According to PET-OMat-S (machine-learned potential), NbNiSi (space group Pnma) has a ΔH_f of -0.73 eV/atom.

At the r2SCAN+rVV10 level, Lu at the Ba position in Ba3NiO4 (space group R-3c) (sublattice concentration 1/12) shows an energy of substitution of -1.10 eV.

According to vdW-DF3-opt1, In at the Sn position (site 1 of 3) in Sr2Cu3ZnSn4 (space group C222) (sublattice concentration 1/12) (remark: doubtful: it includes the strain energy of another functional's geometry) has an energy of substitution of 0.14 eV.

According to r2SCAN meta-GGA, Ni at the Co position in SrY3Co (space group R-3m) (sublattice concentration 1/7) has a density of states within about 0.4 eV of the Fermi energy of 1.206 states/eV per atom.

At the DFT (PBEsol) level, the (10-10) surface of TbPdIn (space group P-62m) (6.6 Å film) shows a DOS spin polarization near E_F of -72.21 % and a largest local magnetic moment (spin contribution) of 5.845 Bohr magnetons.

At the r2SCAN meta-GGA level, a (010) slab of PtSeTe (space group C2/m) (d_slab = 4.0 Å) shows a density of states within about 0.2 eV of the Fermi energy of 0.411 states/eV per atom.

At the DFT-LDA level, Ge substituting for As (next to 4 Ga) in Ga5Al3N6As2 (space group P3m1) (1 in 6) shows a density of states within about 0.4 eV of the Fermi energy of 0.118 states/eV per atom.

At the DFT (PBEsol) level, a neutral Fe-on-Cu antisite in Ba3Cu2Fe2O5Se2 (space group I4/mmm) (simulation box of 28 atoms) (remark: not the ground state) shows a density of states within about 0.4 eV of the Fermi energy of 0.425 states/eV per atom, a DOS spin polarization near E_F of -52.74 %, a total magnetization of the cell of 19.69 Bohr magnetons and a largest local magnetic moment (spin contribution) of 3.136 Bohr magnetons.

At the SG4 level, the (0001) surface of Ti4Al3 (space group P63/m) (4.5 Å film) (remark: doubtful: it includes the strain energy of another functional's geometry) shows a surface energy of 1.98 J/m2.

According to HSE06 hybrid DFT, a neutral missing Sr atom (next to 4 Au and 8 Ge) in Sr2AuGe3 (space group Fmmm) (24-atom host supercell, chemical potentials taken from the elemental phases) (remark: doubtful: it includes the strain energy of another functional's geometry) has a defect formation energy of 3.27 eV.

At the r2SCAN meta-GGA level, Hg at the Al position (4-fold site) in Ba5Al5Sn (space group P-6m2) (sublattice concentration 1/20) shows an energy of substitution of -0.22 eV.

According to HISS, a (100) slab of HfTaGe (space group I4/mmm) (d_slab = 7.7 Å) has a calculated energy gap of 0.00 eV.

At the r2SCAN meta-GGA level, a (001) slab of ZrAu (space group P4/nmm) (d_slab = 12.6 Å) shows a density of states within about 0.2 eV of the Fermi energy of 0.685 states/eV per atom.

At the HISS level, Ta at the Ca position (next to 6 Ge) in CaInGe (space group P6_3/mmc) (25% Ta-doped) (remark: doubtful: it relaxed to a cell whose proportions differ from the given one's by over 8%) shows a density of states within about 0.4 eV of the Fermi energy of 0.365 states/eV per atom.

According to HISS+SOC, a (11-20) slab of Ca2LaBiO6 (space group R-3) (d_slab = 6.0 Å) (remark: doubtful: it includes the strain energy of another functional's geometry) has a surface energy of 1.02 J/m2.

At the r2SCAN meta-GGA level, Bi at the Pb position (site 2 of 2) in Pb2TiSnO6 (space group R3) (sublattice concentration 1/8) shows an a of 5.322 Å, a unit-cell parameter c of 20.56 Å, an average bond length at the dopant site (3 nearest neighbors) of 2.109 Å and a volume change per atom of -0.206 %.

According to HSE06 hybrid DFT, a (010) slab of MnAl2 (space group Fddd) (d_slab = 5.9 Å) (remark: doubtful: it includes the strain energy of another functional's geometry) has a surface energy of 1.32 J/m2.

At the DD-RSH-CAM level, O substituting for S in Ag2In2STe3 (space group C2) (1 in 4) shows a calculated largest eigenvalue gap in the neighborhood of the Fermi level of 1.006 eV and a calculated energy separation between the highest filled and lowest empty states of 1.006 eV.

At the r2SCAN meta-GGA level, a neutral missing vanadium atom in TaNb4VC3 (space group P1) (simulation box of 36 atoms) shows a mean radial shift ⟨Δr⟩ of the defect's first neighbours (negative if inward) of 0.087 Å and a largest displacement magnitude among host-lattice atoms of 0.105 Å.

At the DFT (PBEsol) level, Ag3Zn4Al2 (space group C2/m) shows a density of states within about 0.4 eV of the Fermi energy of 0.285 states/eV per atom.

According to r2SCAN meta-GGA, Zn at the Al position in aluminum diboride (space group P6/mmm) (sublattice concentration 1/8) has an a of 3.005 Å, a unit-cell parameter c of 3.258 Å, an average bond length at the dopant site (12 nearest neighbors) of 2.399 Å and a volume change per atom of 0.669 %.

At the DFT (PBEsol) level, a (100) slab of ScMo5 (space group Cmmm) (d_slab = 11.1 Å) shows a surface energy of 2.64 J/m2.

At the PET-OMAD-S (machine-learned potential) level, Sn substituting for Mg (8-fold site) in Mg4Ag3Ga (space group P4/mmm) (1 in 16) shows an energy of substitution of 0.39 eV.

According to r2SCAN+SOC, a neutral missing N atom (site 1 of 4) in Ta3W3C2N4 (space group P3m1) (48-atom host supercell, chemical potentials taken from the elemental phases) (remark: doubtful: it includes the strain energy of another functional's geometry) has a defect formation energy of 3.90 eV.

At the HSE06 hybrid DFT level, a (11-20) slab of SrPtZn (space group P-6m2) (d_slab = 8.6 Å) shows a calculated energy gap of 0.00 eV.

At the DFT-LDA level, a (010) slab of SnGe2SeTe2 (space group Cm) (d_slab = 6.3 Å) (remark: doubtful: it includes the strain energy of another functional's geometry) shows a surface energy of 0.50 J/m2.

At the TM level, Pb at the Sn position in Ag2FeSnSe4 (space group Pmn2_1) (sublattice concentration 1/4) (remark: doubtful: it includes the strain energy of another functional's geometry) shows an energy of substitution of 0.66 eV.

At the WC level, Ga at the B position in Ca2IrB (space group R3m) (sublattice concentration 1/13) (remark: doubtful: it includes the strain energy of another functional's geometry) shows an energy of substitution of -0.60 eV.

According to DFT-LDA, a neutral missing Ag atom (3-fold site) in Ag5Pb2O6 (space group P-31m) (simulation box of 26 atoms) has a density of states within about 0.4 eV of the Fermi energy of 0.100 states/eV per atom.

According to r2SCAN meta-GGA, Sr at the Rb position in RbNaMg2P2 (space group P4mm) (sublattice concentration 1/8) has an energy of substitution of 0.25 eV.

At the HSE06 hybrid DFT level, the (10-11) surface of Ca4Se3 (space group R-3m) (10.6 Å film) (remark: doubtful: it includes the strain energy of another functional's geometry) shows a surface energy of 0.92 J/m2.

At the MS1 level, Fe5Al8 (space group I-43m) (remark: doubtful: it includes the strain energy of another functional's geometry) shows a ΔH_f of -0.25 eV/atom.